Simulation summary

crystal	symmetry	system	functional	remark	result
Sm2WC2	#136	(001) surface	r²SCAN	-	work function 3.01 eV
alphaII-vanadyl phosphate	-	-	r²SCAN+D4	-	ρ 3.47 g/cm^3; decomposition energy ΔEd (compound minus competing phases) -78 meV per atom
Ba3BiO5	Cm	-	G₀W₀@r²SCAN (with r²SCAN's spin-orbit coupling added)	-	calculated lowest direct energy gap at the G0W0 level including spin–orbit interaction 3.62 eV; calculated Eg,dir − Eg (G0W0+SOC) 0.31 eV
Sc4GeTe3	Cmmm	(201) surface	r²SCAN	on (201), N next to Sc, H to Ge and Sc	dissociation barrier of adsorbed NH3 (r2SCAN) 1.23 eV; dissociative adsorption barrier of gas-phase NH3 (r2SCAN) 0.17 eV; r2SCAN final-state (FS) energy of NH3 split into neighbouring adsorbates -0.39 eV; DFT-r2SCAN transition-state energy for bond cleavage in NH3 0.17 eV
MgAl28O42	#143	neutral Al vacancy defect (VAl)	r²SCAN	-	change in total supercell magnetisation on introducing a vacancy 1 Bohr magnetons
Nb7Ru6B8	Pm	-	r²SCAN	-	V/N 11.8 Å^3/atom
BiAlTeO6	#149	-	evGW0	-	calculated band gap Eg 4.78 eV
Fe8SnSe18	#58	-	r²SCAN+rVV10	-	V/N 17.3 Å^3/atom
BaRhSi	P213	-	r²SCAN	-	formation energy from the elements -0.74 eV/atom
TiP-type HfAs	#194	-	r²SCAN	-	formation energy from the elements -1.15 eV/atom
Rb3MnRh2Hf4O14	#2	-	HSE	-	calculated smallest direct gap 3.18 eV
Cd14SnTe16	#121	-	r²SCAN+rVV10	-	formation energy from the elements -0.45 eV/atom
niobium dioxide bromide (NbO2Br)	#85	(100) surface	r²SCAN	-	specific surface energy 0.20 J/m^2
ZnSiTeO6	#102	(100) surface	r²SCAN	-	specific surface energy 1.05 J/m^2
Zr2Au2C	#164	-	r²SCAN	-	ρ 11.12 g/cm^3; atomization energy per atom 5.85 eV/atom; electronic DOS g(EF) 0.35 per eV per atom
CsTh2As3	P-6m2	-	r²SCAN+rVV10	-	net magnetic moment μ 0.00 μ_B/atom